Calculated properties

| compound | system | functional | remark | bond dissociation energy at 0 K [eV] |
|---|---|---|---|---|
| unimolecular decomposition of C₂F₅(g) to C₂F₄(g) and F(g) | parent molecule: pentafluoroethyl radical | PBE0-D3(BJ)//ωB97X-D3(BJ) | not checked against measurements | 3.15 |
| unimolecular decomposition of GeH(OH)₂(g) to Ge(OH)₂(g) and H(g) | - | r²SCAN-D4//ωB97X-D3(BJ) | not checked against measurements | 1.20 |
| IrCl(CO) + CO dissociation channel of the isolated IrCl(CO)₂ molecule | - | CCSD(T)//ωB97X-D3(BJ) | not checked against measurements; includes a large, rough spin-orbit shift | 2.56 |
| gas-phase dissociation SiMeF3 → SiMeF2 + F | - | PBE0-D3(BJ)//ωB97X-D3(BJ) | not checked against measurements | 6.78 |
| unimolecular decomposition of SiH₂ClI(g) to SiHClI(g) and H(g) | - | ωB97M-V//ωB97X-D3(BJ) | not checked against measurements | 3.80 |
| the gas-phase dissociation SnMe3F → SnMe3 + F | - | r²SCAN-D4//ωB97X-D3(BJ) | not checked against measurements | 5.28 |
| gas-phase dissociation GeCl(OEt) → Ge(OEt) + Cl | - | CCSD(T)//ωB97X-D3(BJ) | not checked against measurements | 4.27 |
| the gas-phase dissociation MgF2 → MgF + F | - | PBE0-D3(BJ)//ωB97X-D3(BJ) | not checked against measurements | 5.73 |
| gas-phase dissociation AsH(tBu) → AsH + tBu | - | ωB97M-V//ωB97X-D3(BJ) | not checked against measurements | 2.22 |
| gas-phase dissociation BMe2(OSiH3) → BMe2 + SiH3O | - | PBE0-D3(BJ)//ωB97X-D3(BJ) | not checked against measurements | 6.20 |
| gas-phase dissociation Mo(NtBu)2(NMe2)2 → Mo(NtBu)2(NMe2) + NMe2 | - | B2GP-PLYP-D3(BJ)//ωB97X-D3(BJ) | not checked against measurements | 3.45 |
| the gas-phase dissociation Si(NEt2)(OMe)3 → Si(NEt2)(OMe)2 + OCH3 | - | B2GP-PLYP-D3(BJ)//ωB97X-D3(BJ) | not checked against measurements | 5.25 |
| the gas-phase dissociation ZnMe(NEt2) → ZnMe + NEt2 | - | r²SCAN-D4//ωB97X-D3(BJ) | not checked against measurements | 2.88 |
| gas-phase dissociation Rh(MeCp)(CO) → Rh(MeCp) + CO | - | PBE0-D3(BJ)//ωB97X-D3(BJ) | not checked against measurements; a ground state's spin is unsure | 2.12 |
| gas-phase dissociation Hf(NMe2)3(NEtMe) → Hf(NMe2)2(NEtMe) + NMe2 | - | r²SCAN-D4//ωB97X-D3(BJ) | not checked against measurements | 3.87 |
| unimolecular decomposition of SnCl₂Br₂(g) to SnCl₂Br(g) and Br(g) | - | B2GP-PLYP-D3(BJ)//ωB97X-D3(BJ) | not checked against measurements | 2.97 |
| gas-phase dissociation WCp → W + Cp | - | ωB97M-V//ωB97X-D3(BJ) | not checked against measurements; a ground state's spin is unsure; a structure keeps a stray imaginary mode | 3.38 |
| gas-phase dissociation InMe(NH2) → InMe + NH2 | - | r²SCAN-D4//ωB97X-D3(BJ) | not checked against measurements | 1.67 |
| gas-phase dissociation tBuCOOH → tBu + HOCO | parent molecule: pivalic acid | PBE0-D3(BJ)//ωB97X-D3(BJ) | not checked against measurements | 3.64 |
| gas-phase dissociation RhMeF → RhF + CH3 | - | ωB97M-V//ωB97X-D3(BJ) | not checked against measurements | 2.09 |
| the gas-phase dissociation BBrI → BBr + I | - | PBE0-D3(BJ)//ωB97X-D3(BJ) | not checked against measurements | 2.31 |
| unimolecular decomposition of RuOBr₂(g) to RuOBr(g) and Br(g) | - | CCSD(T)//ωB97X-D3(BJ) | not checked against measurements; some of this molecule's thresholds have a large triples correction; a ground state's spin is unsure; spin-contaminated | 3.10 |
| gas-phase dissociation InHMe2 → InMe2 + H | - | B2GP-PLYP-D3(BJ)//ωB97X-D3(BJ) | not checked against measurements | 2.91 |
| unimolecular decomposition of CrH₂(g) to CrH(g) and H(g) | - | B2GP-PLYP-D3(BJ)//ωB97X-D3(BJ) | not checked against measurements | 1.94 |